LiMnH3 [Pmmn] by HSE06 -> calculated band gap Eg 0.00 eV